Simulation summary

1. InGaZnO4 [P2/m], interstitial N, with its cations ordered, net spin 0 μB at charge +3 and 1 μB at charge +2: DD-r2SCAN (remark: an unsure charge correction; from an extrapolated curve; such barriers missed their lab check, and real ones can be far lower) classical capture barrier from the configuration-coordinate curves (electron capture at charge +3) 0.23 eV
2. In-Ga-Zn oxide (amorphous, 3:1:1 metal atomic ratio), Zn atom (neighbours O at 1.90, 1.97, 2.00, 2.17 and 2.40 Å; nearest metal Zn at 2.92 Å), no defects, quench #4: r2SCAN meta-GGA (remark: not checked against measurements; a learned potential made the glass) initial-state Zn 1s binding-energy shift (relative to its element's mean in the defect-free film) -0.32 eV
3. baddeleyite (ZrO₂), N substitutional on O complexed with the H interstitial, charge -1, spin 1/2, on the O site with 3 Zr at a mean 2.09 Å, about C1 symmetry, nucleus: Zr with 7 O at 2.03 to 2.28 Å, 3.35 Å from the atom with the most spin: r2SCAN on HSE06 geometries (remark: hardly checked against measurements for such a metal; this charge is never the stable one; the orbital term is left out, and may be large; the isotropic part lacks core polarization; in a test radical the isotropic part was over 25% off the all-electron value) axial ⁹¹Zr hyperfine coupling b (A∥ = a + 2b) -1.56 MHz
4. atomic O adsorbed on diamond(100)-(2×1), with one H on each dimer atom, coverage 0.99 per nm², reacted: OH (with H from the surface, on C): HSE06-D3//r2SCAN+rVV10 (remark: not checked against measurements) reactive adsorption energy from the gas (negative if exothermic) -4.43 eV, reactive adsorption energy (against half a free O2 molecule) -1.71 eV
5. CH4 adsorbed on Al/Sc-terminated Al3Sc(111): rev-vdW-DF2 zero-point energy change on adsorption 0.02 eV, net Bader charge on the adsorbate -0.06 e, work function change on adsorption (one adsorbate per 1.16 nm²) -0.21 eV, highest harmonic wavenumber of the adsorbate 3066 cm-1
6. OSG network (SiCOH) of composition Si₃₀C₁₀O₅₅H₃₀ with a third as many CH3 groups as silicon atoms, reaction Si-O + H2 → Si-H + H-O of one molecule with one Si-O bond, for the bond with the lowest-lying transition state identified: rev-vdW-DF2 on r2SCAN+rVV10 geometries (remark: barely checked against measurements; the glass is a bond-switching model; probably about 0.2 eV too low, to judge by coupled cluster on molecules) activation barrier (from the molecule's lowest state beside the bond) 2.19 eV
7. the reaction cyclo[C(C)CHCHCHCH]* + O* → cyclo[C(C)CCHCHCH]* + OH* on Ru(0001): RPBE//rev-vdW-DF2 activation barrier from the separately adsorbed reactants 1.89 eV
8. rearranged form of bare C54-TiSi2(001), after adsorbing 3.8 H per nm², 1.57 nm^2 surface supercell: r2SCAN+rVV10 work function 4.27 eV, change in work function from the unmodified surface -0.23 eV
9. β-Si3N4(0001) with 6.0 OH and 6.0 NH per nm², carrying the product of O-H* + MoO2Br2 → O-MoO2Br* + HBr, H2 adsorbed, simulation cell cross-section 1.50 nm²: rev-vdW-DF2//r2SCAN+rVV10 (remark: not checked against measurements; the reference surface relaxed to a lower form; the slab has a lower form) molecular adsorption energy (negative if bound) -0.06 eV
10. the gas-phase reaction HfCp2Cl2 + SiH(NH2)3 → HfHCp2Cl + SiCl(NH2)3, second reactant: a molecular model of a hydride on nitride; surface modeled: silicon nitride: transition-state theory with Eckart tunneling on r2SCAN-D4//ωB97X-D3(BJ) (remark: not checked against measurements) log10 of the rate constant in cm³ molecule⁻¹ s⁻¹ (100 °C, high-pressure limit) -28.3, log10 of the rate constant in cm³ molecule⁻¹ s⁻¹ (200 °C, high-pressure limit) -25.8, log10 of the rate constant in cm³ molecule⁻¹ s⁻¹ (300 °C, high-pressure limit) -24.1, log10 of the rate constant in cm³ molecule⁻¹ s⁻¹ (400 °C, high-pressure limit) -23.0
11. amorphous Ta2O5 with 4.7 OH per nm², reaction OH* + EtOH → OEt* + H2O (EtOH = ethanol), 1.27 nm² cell: r2SCAN+rVV10 (remark: one patch of a glass that a learned potential made; the slab has a lower form) length of the new Ta-O bond in the product 1.85 Å
12. a-SiO₂ with a surface OH coverage of 4.1 per nm², reaction [C6H4N3]* + Mo(CO)6 → [C6H4N3]Mo(CO)5* + CO at a full inhibitor layer of benzotriazole (bound by benzotriazole + OH* → C6H4N3* + H2O; 2.1 per nm²), surface cell area 1.45 nm², p = 10 Pa: transition-state theory on r2SCAN+rVV10 (remark: not checked against measurements; an unconfirmed saddle; one patch of a glass that a learned potential made; the slab has a lower form; with estimated vibrations) log10 of the net rate per site in s⁻¹, ignoring competing reactions (150 °C) -11.2, log10 of the net rate per site in s⁻¹, ignoring competing reactions (250 °C) -9.1, log10 of the net rate per site in s⁻¹, ignoring competing reactions (350 °C) -7.7
13. Ga in place of one Al atom in the top plane of the Al/Ru-terminated RuAl(110) surface: RPBE on rescaled rev-vdW-DF2 geometries (remark: the same calculation in rev-vdW-DF2 missed its lab check on pure metals) substitution energy (Ga taken from gaseous GaH3 minus 3/2 H2, Al returned to solid Al) -0.89 eV, segregation energy (from the like site 4.2 Å deep, negative if this site is favored) -0.48 eV
14. amorphous WO3 with 4.1 OH per nm² (a model of tungsten's native oxide), inhibitor layer of ethanol (bound by EtOH + OH* → C2H5O* + H2O), 1.46 nm² cell: rev-vdW-DF2//r2SCAN+rVV10 (remark: r2SCAN+rVV10 missed its lab check on layers' densities and losses; one patch of a glass that a learned potential made; this layer may not form) reaction energy per added molecule (from 0 to 0.7 per nm²) -0.37 eV, reaction energy per added molecule (from 0.7 to 1.4 per nm²) -0.39 eV, reaction energy per added molecule (from 1.4 to 2 per nm²) -0.18 eV, reaction energy per added molecule (from 2 to 2.7 per nm²) -0.15 eV
15. α-AlF₃(011̄2) with one extra AlF₃ formula unit, reaction Al(PMe3)* + 3 F* → AlF3(PMe3)(g) at the added Al atom (originally bonded to 5 F), 1.92 nm^2 surface supercell: RPBE//r2SCAN+rVV10 (remark: not checked against measurements; a state may be metastable) desorption energy of the etch product 0.80 eV
16. substitutional Cl on the O site in amorphous In-Zn-O (In:Zn = 1:2), charge -1, as a chloride ion, with two electrons trapped near it, with Cl bonded to Zn at 2.27 Å, Zn at 2.50 Å, In at 2.92 Å: r2SCAN meta-GGA (remark: a learned potential made the glass; the ion has left its site, so it's more like an interstitial near a neutral vacancy; in a larger cell the conduction band may take its electrons) highest harmonic wavenumber of the defect's atoms, with the host held 284 cm-1, Bader charge of that Cl -0.69 e
17. gaseous Zr(CF3)Cl3: PBE0-D3(BJ) Zr-C distance (centre to ligand) 2.289 Å, Zr-Cl distance (centre to ligand) 2.310 Å, intrinsic atomic orbital charge on the central Zr 1.28 e, Bader charge on the central Zr 2.33 e
18. diamond cubic Si, substitutional B complexed with the Fe interstitial, charge +1, spin 2, about Cs symmetry, nucleus: Si with 1 B at 2.17 Å, 3 Si at 2.37 to 2.47 Å and 1 Fe at 2.54 Å, 2.54 Å from the atom with the most spin, mean of 2 alike: DD-PBE0 on HSE06 geometries (remark: the isotropic part lacks core polarization) isotropic ²⁹Si hyperfine coupling a -3.24 MHz, axial ²⁹Si hyperfine coupling b (A∥ = a + 2b) -2.13 MHz
19. fluorinated β-Ga2O3(010), with 11.6 F per nm², ligand transfer F* + NbCl5 → Cl* + NbFCl4, which hands Cl to a top Ga atom (originally bonded to 3 F and 2 O), 1.37 nm² cell: rev-vdW-DF2//r2SCAN+rVV10 (remark: not checked against measurements; the ligand ends on another atom; the surface is metastable, as it has a lower form) reaction energy (from the separated reactants to the separated products) -0.55 eV, desorption energy of the gaseous product 0.62 eV
20. clean Mo(110), reaction [C8H17S]* + MoCl5 → Cl* + [C8H17S]MoCl4* at a full inhibitor layer of 1-octanethiol (bound by OctSH → C8H17S* + ½ H2; 5.9 per nm²), surface cell area 1.54 nm², p = 10 Pa: transition-state theory on optB88-vdW//r2SCAN+rVV10 (remark: not checked against measurements; from a constrained structure, not a true saddle; the adsorbed precursor is ionized, so this holds only at about one per cell; the top may be a constrained point on the way into the layer; with estimated vibrations) Arrhenius activation energy of the reaction from the adsorbed state (400 °C) 3.34 eV, log10 of the rate constant of the reaction from the adsorbed state in s⁻¹ (400 °C) -12.6
21. asymmetric 88° grain boundary (0 -1 1)/(2 3 -1) in δ-Ni2Si: LAK + Landauer transport (remark: the same calculation in r2SCAN missed its lab check on pure metals' clean boundaries) specific resistance 1.83 fΩ m², mean electron reflection probability (incident from the (0 -1 1) grain) 52.7 %, mean electron reflection probability (incident from the (2 3 -1) grain) 54.7 %, Landauer conductance per area 0.2927 ×10¹⁵ S/m²
22. Br-loss channel forming Rh(CO)⁻ in DEA to gaseous RhBr(CO): r2SCAN-D4//ωB97X-D3(BJ) (remark: not checked against measurements) thermochemical threshold energy at 0 K 1.61 eV
23. homolytic Sr–allyl bond cleavage in gas-phase Sr(allyl): CCSD(T)//ωB97X-D3(BJ) (remark: not checked against measurements) bond dissociation energy at 0 K 1.50 eV
24. gas-phase electron-impact dissociative ionization RhH₃ + e⁻ → H⁺ + RhH₂ + 2e⁻: r2SCAN-D4//ωB97X-D3(BJ) (remark: not checked against measurements) thermochemical threshold energy at 0 K 16.53 eV